At the TASK level, trigonal In2Al2AsP3 [P3m1, No. 156] shows a calculated direct band gap of 2.119 eV. According to r²SCAN+rVV10, trigonal SrFe2F6 [P-31m, No. 162] has a total magnetic moment per atom of 0.9 μ_B/atom. At the GW (G₀W₀@r²SCAN) level, orthorhombic BaCaCdAs2 [Cmc2_1, No. 36] (fixed BaCaCdSb2 cell) shows a calculated band gap of 0.7 eV. At the PET-MAD-S 1.6 (machine-learned potential) level, rhombohedral FrBiBr6 [R-3, No. 148] shows an E_form of -1.0 eV atom⁻¹. At the SevenNet-l3i5 (machine-learned potential) level, cubic CaLiZrIn [F-43m, No. 216] shows a Hill-averaged shear modulus G_H of 18.28 GPa, a Hill-averaged Young's modulus of 48.40 GPa, a stiffness matrix element C11 of 56.58 GPa, a stiffness matrix element C12 of 40.52 GPa, a stiffness matrix element C44 of 31.38 GPa and a ν_VRH of 0.324. According to r2SCAN, zircon-type HfSiO4 has a stiffness matrix element C44 of 119.5 GPa, a highest zone-center phonon frequency of the computed cell of 1032 cm-1, a ν_VRH of 0.292, a v_L (polycrystal) of 7.560 km s⁻¹, a polycrystalline transverse sound velocity of 4.099 km s⁻¹ and a Debye temperature (elastic) of 618.2 K. At the PBEsol level, cubic antiperovskite Sr3SiO [Pm-3m, No. 221] shows an incompressibility of 53 GPa. At the r2SCAN level, cubic Li7AgO4 [P-43m, No. 215] shows a mass density of 3.297 g/cc, a mean nearest-neighbour distance of 2.028 angstrom, a lattice parameter a of 4.806 angstrom, an average distance d_avg from Li to the 4 nearest atoms of 2.062 angstrom and an average distance d_avg from Ag to the 4 nearest atoms of 2.248 angstrom. At the r²SCAN+D3(BJ) level, monoclinic AsPS3 [Pc, No. 7] shows an average distance d_avg from As to the 3 nearest atoms of 2.281 angstrom and an average distance d_avg from P to the 3 nearest atoms of 2.132 angstrom. According to r2SCAN, HgCdC4N4S4 [I-4] has a static dielectric constant κ of 7. According to AM05, tetragonal MgV2Ga4 [I4/mmm, No. 139] has a density of electronic states g(E) within roughly 0.2 eV on either side of the Fermi level of 0.531 states/eV per atom. According to OFR2, cubic ScTi3N4 [Pm-3m, No. 221] (fixed ScHf3N4 cell) has a density of electronic states g(E) within roughly 0.2 eV on either side of the Fermi level of 0.501 states/eV per atom. At the WC level, cubic ScCu4Al [F-43m, No. 216] shows a frequency of the lowest Γ-point optical mode (negative values denote imaginary frequencies) of 101.3 cm-1. According to vdW-DF2, Sc2HfS4 [Cmmm] (remark: without LO-TO splitting) has a highest phonon wavenumber at q = 0 (without LO–TO splitting) of 313 cm-1. According to HSE06, monoclinic SrCaMgTeO6 [Cm, No. 8] has a calculated band gap of 4.9 eV. At the r²SCAN0 level, MgCd4S2Se3 [Imm2] (+3% biaxial strain in the (001) plane) (remark: doubtful: the k-mesh, or the interpolation on it, may be too coarse) shows a calculated band gap of 2.8 eV. At the LDA level, BeCdGe2As4 [I-4] shows a cell volume per atom of 22 Å³ per atom. According to r²SCAN0, BeZn4S4Se [R3m] has a calculated band gap of 4.1 eV. According to PBEsol, tetragonal TiRu2Al3 [P4/mmm, No. 123] has a stiffness matrix element C33 of 201.0 GPa, a stiffness matrix element C44 of 113.6 GPa, a directionally averaged bare plasma frequency of 4.643 eV, a free-carrier plasma energy in the ab plane of 5.073 eV, a ħω_p,c of 3.634 eV and a product of resistivity and electron mean free path, averaged over directions of 10.36 10⁻¹⁶ Ω m². According to HSE06, tetragonal Ti2PtAu [P4/mmm, No. 123] (fixed Ti2PtPd cell) has a total magnetic moment per atom of 0.5 μ_B/atom. According to HSE12s, trigonal In2Ga2PAs3 [P3m1, No. 156] (at 6 gigapascals) has a calculated direct band gap of 0.944 eV. At the PBEsol level, HInSe2 [R3m] shows a conduction-band effective mass of 0.12 mₑ. At the PBEsol level, rhombohedral SrPt2Al [R-3m, No. 166] shows an E_form of -0.9 eV atom⁻¹. According to HSE06, VMoGe4 [C2/m] has a frequency of the lowest Γ-point optical mode (negative values denote imaginary frequencies) of 140.8 cm-1. At the HSEsol level, tetragonal Ti2HfRh3 [P4/mmm, No. 123] shows a cell volume per atom of 15 Å³ per atom. According to PBEsol, rhombohedral SrScInSnO6 [R3, No. 146] (remark: without LO-TO splitting) has a highest phonon wavenumber at q = 0 (without LO–TO splitting) of 646 cm-1. At the HSE06 level, BSi2P [I-42d] (at 8 GPa) shows a calculated direct band gap of 0.915 eV. At the LDA level, monoclinic Sr2CuIn3 [Cm, No. 8] shows a density of electronic states g(E) within roughly 0.2 eV on either side of the Fermi level of 0.572 states/eV per atom. According to PBE0+SOC, trigonal CsPbO6I [P312, No. 149] has a calculated direct band gap of 4.038 eV, a Hill-averaged shear modulus G_H of 18.59 GPa, a Hill-averaged Young's modulus of 49.11 GPa, a stiffness matrix element C11 of 126.6 GPa, a stiffness matrix element C12 of 74.88 GPa and a stiffness matrix element C13 of 14.72 GPa. At the HSE06 level, tetragonal CaMgSb [I4/mmm, No. 139] shows a density of electronic states g(E) within roughly 0.2 eV on either side of the Fermi level of 0.173 states/eV per atom, a Hill-averaged shear modulus G_H of 31.04 GPa, a Hill-averaged Young's modulus of 75.87 GPa, a stiffness matrix element C11 of 83.56 GPa, a stiffness matrix element C12 of 38.55 GPa and a stiffness matrix element C13 of 17.39 GPa. According to PBEsol, rhombohedral Hf2TaCN [R3m, No. 160] has a cell volume per atom of 13 Å³ per atom. According to AM05, monoclinic SnWO5 [Cm, No. 8] has a cell volume per atom of 14 Å³ per atom.